compound, symmetry, case, theory, remark, result
Cu₃PtCo₄O₈, R3̄m, -, GGA-PBEsol, -, volume 9.8 Å³ per atom
LiNaPb₂Br₅Cl, P1, -, GGA-PBEsol, -, calculated bandgap 3.12 eV
ZrV₄Mo, F4̄3m, "Nb_V center, 1 out of 16", r²SCAN, -, DOS near EF (about ±0.4 eV) 1.197 states/eV per atom
KFeCl₄(001) slab, P2₁/c, 14.6 Å slab, HSEsol, "doubtful: the run may have ended in a false, metastable or unconverged electronic or spin state", VBM depth below vacuum 8.60 eV
Zr₃TaSi₂, Fmm2, -, GGA-PBEsol, -, DOS near EF (about ±0.4 eV) 0.464 states/eV per atom
Y2NiGa, P4/mmm, -, SevenNet-l3i5 (machine-learned potential), -, volume 21.3 Å³ per atom
Au7InSn2Sb2, Fmmm, "Ga substituting for Au (6-fold site), 1 in 14", SevenNet-0 (machine-learned potential), -, energy of substitution 0.02 eV
NiBiTe, P3m1, "(11-20) surface, 4.0 Å film", r²SCAN, -, vacuum work function 4.67 eV
TaNbMoP₃, Cm, "V_P× center (next to 3 Mo, 2 Nb and 1 Ta), periodic cell with 36 atoms", r2SCAN+SOC, -, DOS near EF (about ±0.4 eV) 0.408 states/eV per atom
Ba2Cu4Zn5, C2/m, "(100) surface, 5.1 Å film", r²SCAN, -, vacuum work function 2.12 eV
CaPd2Sb, Pnma, "(110) surface, 7.8 Å film", HSE, -, vacuum work function 4.23 eV
ZrTi₂Al₅, C2/m, "V_Zr× center, periodic cell with 32 atoms", PBEsol+DMFT, -, max. long-lived d moment (PM state) 0.295 μB; largest instantaneous d-shell moment m_inst 1.664 μB
Ni3GeSi2, -, "(001) film, about 8 Å thick ({101} on the underlying tetragonal axes), with Pd for the outermost Ni", GGA-PBEsol, -, vacuum work function 4.55 eV
PbCdSnS₃, P3m1, "S_Pb× center, periodic cell with 24 atoms", GW (G0W0@r2SCAN), -, calculated largest energy gap near the Fermi level 1.268 eV; calculated energy separation between the highest filled and lowest empty states 1.268 eV
Au₅AgSb, P4/mmm, "V_Ag× center, periodic cell with 28 atoms", HSE, -, DOS near EF (about ±0.4 eV) 0.312 states/eV per atom
Ta₄Ru₃RhGa₂Al₂, Imm2, -, HISS, -, DOS near EF (about ±0.4 eV) 0.337 states/eV per atom